First-principles data

1. orthorhombic AgMgPS4 (Pna2_1): r2SCAN+U, scaled to measurement (remark: relaxed in a mixed state, so perhaps too high) r2SCAN+U-derived photon energy of Mn(II) emission 1.47 eV